Computed values

(010) 180° domain wall in orthorhombic Pca21 ZrO2, with the tetragonal pattern reversed and the polar layers shifted by half a cell, at +1% biaxial strain across the polar axis
functional: DFT-PBEsol
remark: not checked against measurements
polarization discontinuity across the wall, O retained in its cation tetrahedron: 101.5 μC cm⁻²